2H-Si0.5Ge0.5, (0001) plane strained biaxially by -2.4%, remaining dimensions unchanged by DFT (PBE) => energy relative to the unstrained structure 16.40 meV/atom, mean biaxial stress (tension positive) -5.240 GPa